Relaxed structures from a DFT study of RuCpEt(CO)2 adsorbed on Si0.5Ge0.5(100)-(2×1), with one H on each dimer atom

They can include metastable forms and reference structures, such as a clean host or a free molecule. Learned potentials proposed many of the starting structures, and made any amorphous part.

A slab (C9Ge28H34O2RuSi28), relaxed in r2SCAN+rVV10 with the first 32 atoms held:
102
Lattice="11.0667 0 0 0 11.0667 0 0 0 32" pbc="T T F"
H 3.598 0.842 5.015
H 9.121 0.841 5.006
H 4.704 1.916 5.021
H 10.257 1.954 5.036
H 0.807 3.582 5.037
H 6.372 3.599 5.017
H 1.93 4.685 5.029
H 7.483 4.721 5.046
H 9.133 6.326 5.044
H 3.584 6.371 5
H 4.724 7.489 5.036
H 10.237 7.505 5.044
H 0.831 9.102 5.049
H 6.342 9.119 5.042
H 1.928 10.234 5.017
H 7.467 10.225 5.018
Ge 2.767 0 5.959
Ge 8.3 0 5.959
Si 0 2.767 5.959
Ge 5.533 2.767 5.959
Ge 2.767 5.533 5.959
Si 8.3 5.533 5.959
Si 0 8.3 5.959
Si 5.533 8.3 5.959
Si 1.383 1.383 7.343
Ge 6.917 1.383 7.343
Si 4.15 4.15 7.343
Ge 9.683 4.15 7.343
Si 1.383 6.917 7.343
Si 6.917 6.917 7.343
Ge 4.15 9.683 7.343
Ge 9.683 9.683 7.343
Si 2.725 2.806 8.674
Si 0.05 5.513 8.701
Ge 5.533 5.535 8.722
Ge 2.755 8.278 8.742
Si 8.256 8.303 8.688
Si 5.549 11.046 8.714
Ge 11.065 0.045 8.761
Ge 8.332 2.741 8.787
Ge 4.116 1.381 9.984
Ge 9.664 6.899 9.983
Si 1.369 4.13 10.132
Si 6.933 4.165 10.061
Si 1.398 9.702 10.057
Si 9.713 1.396 10.228
Ge 4.167 6.925 10.224
Ge 6.9 9.662 10.171
Ge 5.535 2.771 11.361
Si 8.28 5.547 11.357
Ge 11.05 8.325 11.358
Si 2.772 11.054 11.36
Si 0.038 2.765 11.572
Ge 2.732 5.497 11.611
Ge 8.335 11.054 11.632
Si 5.536 8.308 11.656
Si 1.456 1.292 12.813
Ge 9.637 4.235 12.841
Ge 6.823 1.429 12.93
Ge 4.226 4.076 12.941
Si 6.996 6.841 12.852
Ge 1.287 6.991 12.922
Si 9.775 9.606 12.907
Si 4.078 9.778 12.856
Si 4.988 0.466 14.123
Ge 3.251 2.183 14.14
Ge 7.788 3.309 14.145
Si 6.083 5.059 14.093
Si 10.527 6.047 14.124
Ge 8.808 7.78 14.127
Ge 2.244 8.892 14.123
Si 0.495 10.603 14.06
H 5.336 0.087 15.522
H 5.758 5.441 15.494
H 10.867 5.641 15.521
H 0.151 11.014 15.454
H 2.813 2.529 15.573
H 8.188 2.98 15.594
H 8.415 8.146 15.564
O 5.577 8.295 15.624
H 2.599 8.556 15.58
H 2.631 5.642 15.759
C 5.029 7.815 16.521
C 2.759 5.596 16.831
H 4.514 4.222 17.066
H 7.26 6.272 17.431
C 3.77 4.855 17.52
H 1.119 6.901 17.585
C 1.963 6.262 17.791
Ru 4.108 7.083 17.936
H 6.557 5.008 18.43
C 6.962 6.022 18.452
C 3.846 8.786 18.606
C 3.581 5.064 18.913
C 5.974 7.03 19.013
H 6.424 8.023 19.029
O 3.661 9.846 19.017
C 2.482 5.938 19.088
H 7.876 5.992 19.058
H 4.194 4.654 19.7
H 2.092 6.287 20.031
H 5.705 6.785 20.044

A slab (C9Ge28H34O2RuSi28), relaxed in r2SCAN+rVV10 with the first 32 atoms held:
102
Lattice="11.0667 0 0 0 11.0667 0 0 0 32" pbc="T T F"
H 3.598 0.842 5.015
H 9.121 0.841 5.006
H 4.704 1.916 5.021
H 10.257 1.954 5.036
H 0.807 3.582 5.037
H 6.372 3.599 5.017
H 1.93 4.685 5.029
H 7.483 4.721 5.046
H 9.133 6.326 5.044
H 3.584 6.371 5
H 4.724 7.489 5.036
H 10.237 7.505 5.044
H 0.831 9.102 5.049
H 6.342 9.119 5.042
H 1.928 10.234 5.017
H 7.467 10.225 5.018
Ge 2.767 0 5.959
Ge 8.3 0 5.959
Si 0 2.767 5.959
Ge 5.533 2.767 5.959
Ge 2.767 5.533 5.959
Si 8.3 5.533 5.959
Si 0 8.3 5.959
Si 5.533 8.3 5.959
Si 1.383 1.383 7.343
Ge 6.917 1.383 7.343
Si 4.15 4.15 7.343
Ge 9.683 4.15 7.343
Si 1.383 6.917 7.343
Si 6.917 6.917 7.343
Ge 4.15 9.683 7.343
Ge 9.683 9.683 7.343
Si 2.723 2.806 8.675
Si 0.05 5.511 8.702
Ge 5.534 5.533 8.721
Ge 2.753 8.278 8.742
Si 8.259 8.303 8.688
Si 5.55 11.047 8.713
Ge 11.065 0.046 8.761
Ge 8.334 2.74 8.788
Ge 4.118 1.382 9.982
Ge 9.664 6.897 9.984
Si 1.362 4.123 10.136
Si 6.936 4.163 10.06
Si 1.396 9.703 10.058
Si 9.72 1.402 10.233
Ge 4.161 6.918 10.22
Ge 6.908 9.669 10.167
Ge 5.534 2.774 11.36
Si 8.283 5.541 11.359
Ge 11.053 8.32 11.359
Si 2.769 11.06 11.357
Si 0.036 2.766 11.594
Ge 2.725 5.487 11.61
Si 5.54 8.307 11.634
Ge 8.344 11.062 11.634
Si 1.466 1.29 12.831
Si 6.988 6.841 12.836
Si 4.087 9.773 12.831
Ge 6.831 1.442 12.93
Ge 4.221 4.073 12.94
Ge 9.629 4.24 12.866
Ge 1.282 6.978 12.924
Si 9.782 9.606 12.908
Si 5 0.453 14.104
Si 6.052 5.086 14.101
Si 10.52 6.055 14.144
Ge 8.794 7.784 14.116
Ge 2.275 8.862 14.111
Si 0.527 10.575 14.052
Ge 3.269 2.175 14.152
Ge 7.759 3.338 14.159
H 5.354 0.033 15.494
H 5.707 5.497 15.495
H 10.856 5.685 15.548
H 8.358 8.156 15.543
H 0.199 10.961 15.453
H 2.878 2.517 15.596
O 0.059 2.771 15.619
H 8.13 3.003 15.613
H 2.666 8.532 15.562
H 8.197 0.103 15.804
C 10.6 2.281 16.525
C 8.344 0.055 16.873
H 10.098 9.741 17.076
H 1.773 0.684 17.352
C 9.364 10.376 17.544
H 6.72 1.364 17.657
C 7.565 0.721 17.848
Ru 9.717 1.535 17.957
C 1.509 0.441 18.384
H 1.095 10.497 18.381
C 9.488 3.231 18.655
C 9.199 10.583 18.94
H 2.442 0.407 18.959
C 0.549 1.46 18.975
H 1.01 2.448 18.977
C 8.105 0.393 19.134
O 9.323 4.286 19.086
H 9.824 10.171 19.717
H 0.31 1.218 20.013
H 7.733 0.742 20.085
